Simulation summary

Crystal  Space group  System  Method  Remark  Result
In3AlP2As2  P3m1  -3% uniaxial strain along [1-100]  r2SCAN  -  lowest q = 0 optical phonon frequency ν<sub>opt</sub> (minus sign if imaginary) 37.69 cm^-1
orthorhombic Ga<sub>3</sub>BNAs<sub>3</sub>  Pmm2  -  r2SCAN  -  volume per atom 17.2 Å³/atom
monoclinic CaZn<sub>2</sub>Ga<sub>2</sub>N<sub>4</sub>  Cm  -  PBEsol  -  hole effective mass (harmonic mean over directions) 0.420 m_0; arithmetic mean of the Voigt and Reuss shear moduli 53.44 GPa; modulus of elasticity (Hill average) 141.6 GPa; VRH Poisson's ratio 0.325; polycrystalline longitudinal sound velocity 6.079 km/s
tetragonal PdNiCuIn  I-4m2  -  HSE06  -  density of states within about 0.2 eV of the Fermi energy 0.221 states/eV per atom; ⟨v<sub>F</sub>⟩ 11.13 10⁵ m/s
rhombohedral InGeSb  R-3m  -  PBEsol  -  E<sub>form</sub> 0.09 eV atom⁻¹
orthorhombic PbSi<sub>2</sub>CGe<sub>2</sub>  Imm2  -  BEEF-vdW  -  density of states within about 0.2 eV of the Fermi energy 0.359 states/eV per atom
hexagonal AlCu  P6/mmm  +2.4% uniaxial deformation along [1-100]  EAM (force field)  without LO-TO splitting  highest-frequency Γ mode without LO–TO splitting 378 cm^-1
rhombohedral Ga<sub>3</sub>YN<sub>4</sub>  R3m  -  r2SCAN+D3(BJ)-ATM  -  volume per atom 12.8 Å³/atom
tetragonal Zr<sub>4</sub>MgSn  I422  -  HSE06  -  density of states within about 0.2 eV of the Fermi energy 0.736 states/eV per atom
triclinic C<sub>2</sub>INO  P-1  -  HSE06+D3  -  unit-cell parameter a 4.400 Å; b 7.177 Å; length of lattice vector c 7.990 Å; mass density 2.615 g/cm³; ⟨d<sub>NN</sub>⟩ 1.360 Å; d<sub>min</sub>(C–first shell) 1.154 Å
orthorhombic aluminum arsenate (AlAsO<sub>4</sub>)  Cmmm  -  PBEsol  without LO-TO splitting  highest-frequency Γ mode without LO–TO splitting 825 cm^-1
ZnO2  Pa-3  -  r2SCAN+D4  -  volume per atom 9.6 Å³/atom